Simulation summary

When Al substituting for Zn near the a-Al2O3/a-InGaZn4O7 interface (depth in a-InGaZn4O7 = 2.3 Å, relative to interface 1) is calculated with DFT (r2SCAN) (remark: one site in one model; shallow levels aren't counted), the stable charge state q for any E_F in the a-InGaZn4O7 gap is 1 e.
When interstitial H near the interface of amorphous HfO2 on amorphous InGaZn4O7 (5.8 Å into the amorphous InGaZn4O7 from interface 1, bonded to 1 O at charge +1, bonded to 1 In at charge -1) is calculated with HISS (remark: one site in one model; shallow levels aren't counted), the stable charge state q for any E_F in the a-InGaZn4O7 gap is 1 e.